* cubic silicon in Fd-3m, #227, constant hydrostatic P = −2 GPa, tension ∥ [111], other σij relaxed, σ and ε referenced to the state under P alone: r²SCAN shortest interatomic distance d(Si–Si) at the highest stress for pairs that were neighbours before straining 2.4 Å, largest separation of initially neighboring silicon atoms at the highest stress reached 2.78 Å
* twin boundary on (101) in C54 TiSi2, a < b < c setting: r²SCAN nearest-neighbor Si-Si distance (shortest) 2.50 Å, min. Si-Ti interatomic distance, d_min 2.52 Å, nearest-neighbor Ti-Ti distance (shortest) 3.14 Å
* the (111)[1-10] symmetric tilt grain boundary in C11b WSi2: r²SCAN nearest-neighbor Si-Si distance (shortest) 2.34 Å, min. Si-W interatomic distance, d_min 2.43 Å, nearest-neighbor W-W distance (shortest) 3.14 Å